DFT results

crystal, system, method, remark, thermodynamic charge transition level ε(+2/+1) referenced to the In0.5Ga0.5As valence band maximum [eV], thermodynamic charge transition level ε(+1/0) referenced to the In0.5Ga0.5As valence band maximum [eV]
"near-interface Ga vacancy, Al2O3 on As-terminated (001) In0.5Ga0.5As", "5.4 Å into the In0.5Ga0.5As from interface 1, the upper As-terminated (001) face of In0.5Ga0.5As against Al2O3", HISS, one site in one model; one charge is only metastable; the defect moves or rebonds away from this site; the same calculation in HSE06 missed its lab check, -0.19, 1.05